DFT results

* low-density amorphous InGaZnO₄ (5.53 g/cm³), O atom (bonded to 2 In and 2 Ga; 3.30 Å from the defect) at interstitial H (charge -1; as H on metal; nearest metals In at 1.8 Å, In at 2.1 Å, Zn at 2.9 Å, In at 3.4 Å and In at 3.5 Å): HSE06 on r2SCAN geometries (remark: such values missed their lab check; a learned potential made the glass; usually not the lowest form at this charge) ¹⁷O C_Q 2.83 MHz
* Ti at the Σ13 (510)[001] symmetric tilt grain boundary in fcc Cu, one solute atom per 0.98 nm²: r2SCAN (remark: this method missed its lab check) lowest segregation energy, referenced to a substitutional site in bulk Cu (negative values favour segregation) -0.86 eV
* B₂H₆ adsorbed at the bare (-111) face of monoclinic ZrO₂, coverage 0.75 per nm², reacted: 1 of its B on 1 O, 3 of its H on 1 Zr, 1 of its B on 1 Zr, rearranged, and in the adsorbate 1 B-H bond opened: ωB97M-V//r2SCAN+rVV10 (remark: not checked against measurements; other products may be lower) energy change on reactive adsorption of the gas-phase molecule (negative if exothermic) -1.82 eV
* GaN, Mn-on-Ga substitution next to interstitial H, charge +1, Cs symmetry, atom: the defect's H, with 1 N and 1 Mn as neighbours: r2SCAN ω_E (stiffest axis, all other atoms clamped) 3315 1/cm, second-highest vibrational wavenumber from the single-atom partial Hessian (all other atoms frozen) 696 1/cm, lowest principal Einstein frequency of the atom with the rest of the lattice held fixed 663 1/cm
* dipolar dissociation (DD) channel e⁻ + MoOBr₂ → Br⁻ + [MoOBr]⁺ + e⁻ (gas phase): PBE0-D3(BJ)//ωB97X-D3(BJ) (remark: not checked against measurements) thermodynamic threshold (T = 0 K) 8.75 eV
* NO⁻ formation from gaseous N₂O by electron-induced ion-pair dissociation with loss of N⁺, parent molecule: nitrous oxide: r2SCAN-D4//ωB97X-D3(BJ) (remark: not checked against measurements) thermodynamic threshold (T = 0 K) 19.63 eV
* a free-standing (010) film of 6 cation layers cut from monoclinic (P21/c) HfO2, with 1 × (3 O replaced by 2 N) on each face per 26 Å² cell: one-shot HSE06 on r2SCAN+rVV10 orbitals and geometries (remark: not checked against measurements) surface energy γ (mean of both faces, relative to the crystal and free NH3 and H2O at 0 K) 4.84 J/m2, ΔE vs. bulk m-phase (P21/c) and free NH₃ and H₂O at 0 K 1327.3 meV per cation, total energy change from the clean film per replacement of 3 O by 2 N, with NH₃ uptake and H₂O release (exothermic if negative) 5.608 eV, change in ionization potential relative to the bare film (from the bulk VBM, averaged over both surfaces) 0.01 eV
* the gas-phase oxidative addition IrCl(CO)3 + H2 → IrH2Cl(CO)3: transition-state theory with Eckart tunneling on PBE0-D3(BJ)//ωB97X-D3(BJ) (remark: the same calculation in ωB97M-V missed its lab check on rates; may be far slower at low pressure) decadic logarithm of the reaction rate constant in cm³ per molecule per second at 100 °C in the high-pressure limit -18.5, decadic logarithm of the reaction rate constant in cm³ per molecule per second at 200 °C in the high-pressure limit -17.0, decadic logarithm of the reaction rate constant in cm³ per molecule per second at 300 °C in the high-pressure limit -16.1, decadic logarithm of the reaction rate constant in cm³ per molecule per second at 400 °C in the high-pressure limit -15.4
* Y_Hf–V_O pair at the 180° (100) DW in polar o-phase Hf₀.₅Zr₀.₅O₂ (Pca2_1), with the tetragonal pattern kept and the polar layers in register, cations ordered in planes that alternate along c, charge +1, defect at (0, 0, 0) and (0.25, -0.25, 0.25) of the non-polar parent's cell, 3-fold O site, one defect per 51 Å² of wall: HSE06 on r2SCAN+rVV10 geometries (remark: not checked against measurements; the defect changes its form as the wall passes; uncorrected for its images' field, which can attract the wall) absolute difference in defect energy between the two domains 0.126 eV
* MgO (Fm-3m), in shear on (111) along [11-2], other stresses relaxed: r2SCAN τ_true(γ = 1.4%) 1.75 GPa, τ_true(γ = 3.5%) 4.42 GPa, τ_true(γ = 7%) 8.87 GPa, τ_true(γ = 10.5%) 13.2 GPa, τ_true(γ = 14%) 17.1 GPa, τ_true(γ = 17.5%) 20.6 GPa
* α-cristobalite SiO2(101) with 4.9 single silanols per nm², Cl atom (in Cl3HMoS; bonded to Mo; one of 3 alike) of the adsorbed product of the step O-MoCl4* + H2S → O-MoCl3(SH)* + HCl (earlier: MoCl5 binds at O-H and loses Cl as HCl), coverage 0.61 per nm²: r2SCAN ΔSCF on r2SCAN+rVV10 geometries (remark: not checked against measurements; the product may have lower forms) Cl 2p3/2 binding energy shift relative to Cl bonded to H in gas-phase HCl -2.53 eV, Cl 2p3/2 binding-energy shift excluding final-state relaxation, relative to Cl bound to H in gaseous HCl 0.17 eV, final-state component ΔE_final of the Cl 2p3/2 shift from Cl bonded to H in HCl gas -2.70 eV
* amorphous Al2O3 with 7.2 OH per nm², reaction O-H* + BCl3 → O-BCl2* + HCl, 1.11 nm² cell, gas at 10 Pa: transition-state theory on r2SCAN+rVV10 (remark: this method missed its lab check on sticking probabilities; a lower path may exist; includes a surface proton's move; one patch of a glass that a learned potential made; other bonds change too; the saddle may be that of another motion; the slab has a lower form; with estimated vibrations) log10 of net reaction events per site per second at 150 °C, disregarding competing reactions 4.4, log10 of net reaction events per site per second at 250 °C, disregarding competing reactions 4.3, log10 of net reaction events per site per second at 350 °C, disregarding competing reactions 4.3, log10 of net reaction events per site per second at 450 °C, disregarding competing reactions 4.3
* Ti(NH2)CpCl adsorbed on N/Ti-terminated TiN(100): RPBE//rev-vdW-DF2 (remark: the same calculation in rev-vdW-DF2 missed its lab check) formation energy relative to Ti(s), CH₄(g), HCl(g), NH₃(g) and H₂(g) 3.23 eV
* interstitial O in amorphous In-Ga-Zn-O with an In:Ga:Zn atomic ratio of 5:1:6, at a site where it rests at charge 0 as a peroxide ion, with O bonded to Zn at 1.97 Å, Zn at 1.99 Å, and O bonded to In at 2.15 Å, In at 2.24 Å: r2SCAN (remark: a learned potential made the glass; not checked against measurements, and a related check on crystals missed; the RPA puts such levels lower in energy; one site in one model) (0/-2) CTL below the CBM 0.29 eV
* perovskite SrTiO3 with 3 Ba for Sr in 4 formula units, lowest arrangement found, (001) film at +1% biaxial strain, space group Pmm2, pseudocubic axes a ≤ b: LDA (remark: the same calculation in r2SCAN+rVV10 missed its lab check; for one orientation of the dopants; the cell is polar, so this may be a frozen ferroelectric's response; r2SCAN+rVV10 missed a lab check of how strain shifts anatase's soft mode; omits the quantum motion that keeps real SrTiO3 non-polar) soft-mode frequency (E ∥ a) 159 1/cm, ω_soft (E ∥ b) 159 1/cm, soft phonon frequency for polarization along c 99 1/cm, fraction of the a-axis ionic permittivity due to the soft mode 0.20, ratio of the soft-mode dielectric strength to the ionic permittivity along b 0.20, soft-mode dielectric strength normalised to the sum over all polar phonons (E ∥ c) 0.49
* reaction 1/5 Mo3Si(s) + MoCl4(g) → 8/5 MoCl2(s) + 1/5 SiCl4(g): optB88-vdW//rev-vdW-DF2 (remark: this method missed its lab check, putting depositions too far uphill) reaction energy (electronic) -2.41 eV, reaction free energy ΔG(T = 200 °C, p_i = 1 bar for each gas) -1.40 eV, reaction free energy ΔG(T = 300 °C, p_i = 1 bar for each gas) -1.20 eV, reaction free energy ΔG(T = 400 °C, p_i = 1 bar for each gas) -1.01 eV